Calculated properties

| formula | case | functional | remark | isotropic ¹¹⁵In hyperfine coupling [MHz] | principal ¹¹⁵In hyperfine value (smallest in size) [MHz] | principal ¹¹⁵In hyperfine value (middle in size) [MHz] | principal ¹¹⁵In hyperfine value (largest in size) [MHz] |
|---|---|---|---|---|---|---|---|
| amorphous InGaZnO₄ (a-InGaZnO₄) | In atom (neighbours O at 2.09, 2.11, 2.14, 2.20, 2.23 and 2.37 Å; nearest metal In at 3.02 Å; 4.89 Å from the defect) at an O vacancy (charge +1; the missing O was bonded to 1 Ga and 2 Zn; nearest metals Zn at 1.8 Å, Zn at 2.6 Å, Ga at 3.5 Å, Zn at 3.6 Å and Zn at 3.6 Å) | HSE06 on r2SCAN geometries | not checked against measurements; a learned potential made the glass; it may ionize in a larger cell; this method's Ga and In couplings were 30 to 70% too small in two measured radicals; the isotropic part lacks core polarization; this form is never the stable one in HSE06 | 36.9 | 35.5 | 35.7 | 39.7 |